Simulation summary

- a-HfO₂ (6.7 F/nm²), Cl atom (bonded to Zr, and to Hf of the surface; one of 2 alike) of intact adsorbed ZrCl4, coverage 0.84 per nm²: r²SCAN ΔSCF on r²SCAN+rVV10 geometries (remark: not checked against measurements; one small patch, and a learned potential made the glass; the surface is metastable, as it has a lower form; a bond of the surface opens) Cl 2p3/2 core-electron binding energy shift (ΔCEBE) relative to Cl bound to Zr in an isolated ZrCl₄ molecule -1.08 eV, initial-state contribution to the Cl 2p3/2 core-level shift relative to Cl bonded to Zr in gas-phase ZrCl₄ -0.05 eV, Cl 2p3/2 BE shift due to final-state effects, referenced to Cl bound to Zr in ZrCl₄ vapor -1.03 eV
- diamond-cubic germanium (space group Fd-3m), substitutional W (W(Ge)), at the measured lattice, charge -1, spin 1/2, about D2d symmetry, nucleus: Ge with 4 Ge at 2.45 Å, 6.18 Å from the atom with the most spin, mean of 8 alike: HSE06 (remark: the isotropic part lacks core polarization) a_iso(⁷³Ge) 0.61 MHz, anisotropic ⁷³Ge hyperfine coupling constant b (A∥ = a + 2b) 0.06 MHz
- a-InGaO (In:Ga = 2:1), O atom (bonded to 3 In and 1 Ga; 2.95 Å from the defect) at interstitial H (charge +1; as a hydroxyl; nearest metals In at 2.3 Å, In at 2.5 Å, In at 2.8 Å, In at 2.8 Å and In at 2.8 Å): LAK on r²SCAN geometries (remark: such values missed their lab check; a learned potential made the glass) ¹⁷O quadrupolar coupling constant C_Q 3.17 MHz
- substitutional F at the O site in a-InGaZnO with In:Ga:Zn = 1:3:6, at an O site originally bonded to Ga at 1.93 Å, Zn at 1.96 Å, Zn at 1.99 Å, Zn at 2.05 Å: DD-PBE0 (remark: a learned potential made the glass; not checked against measurements; one site in one model; one of its charges may have a lower form; includes a lasting rearrangement of the glass) charge-state transition level (+/-) under the CBM -0.65 eV
- gaseous MnCp(CO)(CNMe), name: carbonyl(cyclopentadienyl)(methyl isocyanide)manganese: ωB97M-V//ωB97X-D3(BJ) (remark: not checked against measurements; a ground state's spin is unsure) vertical ionization potential 5.94 eV, adiabatic ionisation energy 5.57 eV
- In-Ga-Zn oxide (amorphous, 2:3:1 metal atomic ratio), O atom (neighbours Ga at 1.82 Å (which has 4 O), Ga at 1.85 Å (5 O), In at 2.22 Å (6 O)), defect-free, quenched sample 3, 1 eV broadening, energy scale calibrated to ZnO's measured peak: LAK with a full core hole on r²SCAN geometries (remark: such values missed their lab check; a learned potential made the glass) O K-edge absorption onset at a cross section of 0.25 Mb 532.52 eV, O K-edge XAS centroid (528–548 eV) 538.64 eV, 1st peak energy in O K-XANES (of 2 peaks) 535.0 eV, photon energy of O K-edge absorption peak 2 of 2 537.0 eV
- rhombohedral bismuth selenide (space group R-3m), Mn interstitial (Mnᵢ): r²SCAN+rVV10 with HSE06 band edges (remark: a lower state may be missing; a further charge may be stable; this method missed its lab check) max. stable charge state q 2 e, lowest stable charge state q 1 e
- (101)-oriented alpha-cristobalite SiO₂ with 4.9 Q3 Si-OH surface sites per nm², band of the torsion of CH3 bonded to N (mixed with the skeletal bend at Hf bonded to three N and O; skeletal bend at N bonded to two C and Hf; one mode per cell) at the reacting site after the step Al-O-H* + Hf(NMe2)4 → Al-O-Hf(NMe2)3* + HNMe2 (earlier: AlMe3 monomer binds at O-H and loses Me as CH4, then H2O replaces the grafted group's Me with OH, releasing CH4 (twice)), 1.6 nm² cell: r²SCAN+rVV10 (remark: the product may have lower forms; less sure, as it couples to atoms that were held) share of the assigned vibration in the band 30 %
- *Hf(NH₂)F₂ → *Hf(NH₂)F + *F on the Hf/N-terminated HfN(100) facet: harmonic transition-state theory on optB88-vdW//rev-vdW-DF2 (remark: the same calculation in rev-vdW-DF2 missed its lab check on barriers) log10 kf(200 °C) in s⁻¹ 3.1, log10 kf(300 °C) in s⁻¹ 4.7, log10 kf(400 °C) in s⁻¹ 5.8, log10 of the reverse reaction rate per site in s⁻¹ at unit coverages and 300 °C 5.8
- 3C-silicon carbide (space group F-43m), interstitial Si (Siᵢ), net spin 0 μB at charge +4 and 1 μB at charge +3: HISS (remark: such barriers missed their lab check, and real ones can be far lower) Marcus barrier for electron capture in charge state +4 0.81 eV
- surface reaction W(C₂H₅)Cl₅(ads) + H(ads) → WCl₅(ads) + C₂H₆(ads) on W(110): r²SCAN+rVV10//rev-vdW-DF2 (remark: this method puts whole depositions too far uphill) ΔEr (each adsorbed species calculated separately) -2.69 eV
- Ir(111), with a quarter layer of O in fcc hollows (2×2), after adsorbing 15.7 F per nm², 1.02 nm² cell: r²SCAN+rVV10 (remark: a rebuilt layer, which a real surface needn't reach; from a provisional projection) mean F-Ir ICOHP for added fluorine bonded to 1 Ir -4.62 eV, ⟨ICOBI⟩(F–Ir), added F, CN_Ir = 1 0.57
- Cl on N's site beside Cl on N's site in free-standing monolayer h-BN: r²SCAN+rVV10 + spin-orbit coupling (remark: the same atoms are lower as another defect; the conduction band edge is a weakly bound state; such values missed their lab check) charge-state transition level (0/-) under the CBM 1.15 eV
- tetragonal (P42/nmc) Hf0.5Zr0.5O2 with C on 3.12% of the anion sites and compensating vacancies on 3.12% of the O sites, stress-free, one quasi-random Hf16Zr16C2O60 cell: r²SCAN+rVV10 average volume per cation 33.21 Å3
- W2C (space group P-31m), Sb on C's site, the lowest of the inequivalent sites, rich limits set by the pure elements or spontaneous vacancies, ignoring other compounds: optB86b-vdW on r²SCAN geometries (remark: not checked against measurements) defect formation energy of dissolved Sb, W-rich chemical potentials, bulk Sb reference 7.16 eV, defect formation energy of dissolved Sb, C-rich chemical potentials, bulk Sb reference 7.31 eV
- ZrO₂(-111) (monoclinic, hydroxylated, bridging OH at 4.5 nm⁻²), N atom (bonded to 3 Si, and to Zr of the surface) of intact adsorbed trisilylamine, coverage 0.75 per nm²: r²SCAN ΔSCF on r²SCAN+rVV10 geometries (remark: not checked against measurements) N 1s BE shift from N with 3 bonded Si neighbors in SiH₃(NSi₂H₆) vapor -1.82 eV, N 1s binding-energy shift excluding final-state relaxation, relative to N coordinated to 3 Si in gaseous SiH₃(NSi₂H₆) -0.27 eV, N 1s final-state shift (screening part only) vs. N bonded to 3 Si in SiH₃(NSi₂H₆)(g) -1.55 eV